Computed values

1. polar Pca2₁ phase of HfO2 with 6.25 cat.% Al and compensating vacancies on 1.56% of O sites, the Al filling adjacent cation planes perpendicular to b in turn, stress-free, Hf30Al2O63 cell, uniform polarization reversal with oxygen crossing the cation planes, through Pbcm: r2SCAN+rVV10 anion switching displacement relative to the cations (mean) 0.770 angstrom, mean effective charge of an anion over its switching displacement -2.02 e